First-principles data

crystal & symmetry & functional & remark & result \\
\hline
FeVSc2O6 & P21/c & r²SCAN & - & mean interatomic distance between vanadium and its 6 nearest neighbouring atoms 1.996 angstrom; mean interatomic distance between iron and its 6 nearest neighbouring atoms 2.015 angstrom \\
VTiZrN4 & Cmc21 & r²SCAN & - & mean interatomic distance between vanadium and its 6 nearest neighbouring atoms 2.027 angstrom \\
MoV2WSe8 & Cm & rev-vdW-DF2 & - & mean interatomic distance between vanadium and its 6 nearest neighbouring atoms 2.484 angstrom; mean interatomic distance between molybdenum and its 6 nearest neighbouring atoms 2.546 angstrom \\
NbV3O10 & P1 & r²SCAN & - & mean interatomic distance between vanadium and its 6 nearest neighbouring atoms 1.918 angstrom \\
W2Cr3VMn2O16 & Imm2 & r²SCAN & not the ground state & mean interatomic distance between vanadium and its 6 nearest neighbouring atoms 1.907 angstrom \\